First-principles data

Q: What does r²SCAN give for Fe5 Si3 Zr1 [P21/m]?
A: The bulk modulus B is 163 GPa.

Task: estimate the HSE result for Au1 Cs3 Pb4 [Pmmn].
Answer: calculated band-gap energy 0.9 eV

Q: What does r²SCAN give for B2 ScCo?
A: The shear modulus is 67 GPa and the Young's modulus is 165 GPa.

Q: What does DD-RSH-CAM with spin-orbit coupling give for Ag1 As2 La1 Zn1 [P21/m]?
A: The calculated band-gap energy is 0.5 eV.

Task: estimate the r²SCAN result for Ca1 La1 Mg1 O6 Ta1 [Pc].
Answer: mean atomic volume 12 Å^3/atom

Q: What does G0W0@r2SCAN give for P2S3 [C2/m]?
A: The calculated direct bandgap E_g,dir (G0W0 with SOC) is 1.21 eV and the calculated energy of the minimum direct gap above E_g in G₀W₀ with SO coupling is 0.51 eV.

Task: estimate the HSE result for Cs2AsTe3 [P21/c].
Answer: calculated band-gap energy 1.6 eV

Task: estimate the r2SCAN+U result for Cd1 Cu1 F4 [I4/mcm].
Answer: shear modulus 36 GPa and Young's modulus 98 GPa

Task: estimate the r²SCAN result for Cu3AsO4 [I-42m].
Answer: magnetization M 0.0 μ_B/atom

Task: estimate the r²SCAN result for Mg2Pd5 [C2/m].
Answer: crystallographic density D_x 8.97 g/cc, energy relative to competing phases 24 meV per atom, E_coh 3.91 eV/atom and total density of states (TDOS) at E_F 0.36 per eV per atom

Q: What does r2SCAN+DMFT at 600 K with U = 4.5 eV, J = 0.7 eV and a fixed double counting give for Cr3P [I-4] (u: 4.5, j: 0.7, double counting: fixed, bands: r2scan, kelvin: 600)?
A: The relative DMFT spectral weight of the magnetic ions at the poorer gap edge (taken as 0 for no gap or a gap set by a wide band) is 0.00 %.

Task: estimate the r²SCAN result for Zr9Re4O3 [P63/mmc].
Answer: shear modulus 81 GPa and Young's modulus 212 GPa

Q: What does r²SCAN give for Al6 Ge1 W1 [P3] (spin-paired calculation)?
A: The mean atomic volume is 16 Å^3/atom.

When ZrSi (FeB type, Pnma) is measured, the formation enthalpy is -37 kcal/mol (298 K).
Task: estimate the r²SCAN result for beta-ZrSi [Cmcm].
Answer: E_f -1.0 eV/atom

Q: What does diffusion Monte Carlo on cohesion (with LDA's fixed nodes, against r2SCAN+rVV10) give for Mg1 O5 Te2 [Pbcn]?
A: The cohesive energy correction ΔE_coh from diffusion quantum Monte Carlo is -0.31 eV/atom.

Task: estimate the r2SCAN+DMFT at 600 K, paramagnetic result for N6 Pr3 Re2 [I4/mmm] (remark: 4f moments left out; 4f levels left out).
Answer: mass renormalisation factor within DMFT 1.09, Sommerfeld parameter γ per f.u. in dynamical mean-field theory (DMFT) 6.6 mJ/(mol K²), equal-time local moment from DMFT 1.703 μB, long-lived local magnetic moment (DMFT) 0.10 μB and gap in the paramagnetic DMFT spectral function 0.0 eV

Task: estimate the r²SCAN result for tetragonal dichromium boride.
Answer: critical shear strain γ_c at peak stress 30 % and (001)[100] ideal shear strength 42.4 GPa

Task: estimate the r²SCAN result for B2 Ca1 Ru3 [P6/mmm].
Answer: crystallographic density D_x 7.66 g/cc, energy relative to competing phases 57 meV per atom, E_coh 5.84 eV/atom and total density of states (TDOS) at E_F 0.65 per eV per atom

Q: What does r²SCAN give for Nb21 S8 [I4/m]?
A: The shear modulus is 82 GPa and the Young's modulus is 216 GPa.

Q: What does r²SCAN give for the (2-1-13) surface of Ag3BiTe3 [R-3]?
A: The ionization potential is 5.2 eV.

Experimentally, MoGe2 (phase not stated) has a band gap of 0 eV (metallic, no gap).
Task: estimate the PBEsol+DMFT at 600 K with a fixed double counting, paramagnetic result for beta-MoGe2 [I4/mmm].
Answer: gap in the paramagnetic DMFT spectral function 0.0 eV, mass renormalisation factor within DMFT 1.08, Sommerfeld parameter γ per f.u. in dynamical mean-field theory (DMFT) 1.3 mJ/(mol K²), equal-time local moment from DMFT 1.716 μB and long-lived local magnetic moment (DMFT) 0.09 μB

Q: What does PBEsol+DMFT at 300 K, paramagnetic give for Ba2 Co1 Ge2 O7 [C2/c] (double counting: following, bands: pbesol, kelvin: 300)?
A: The gap in the paramagnetic DMFT spectral function is 3.4 eV, the maximum persistent local magnetic moment along one axis in the paramagnetic state (DMFT) is 2.90 μB and the maximum root-mean-square z component of the instantaneous local moment in DMFT is 2.89 μB.

Q: What does r²SCAN give for Mn1 Si6 V2 [C222]?
A: The mean atomic volume is 12 Å^3/atom.

Q: What does r2SCAN+U give for Ta2VO6 [P42/mnm]?
A: The bulk modulus B is 206 GPa.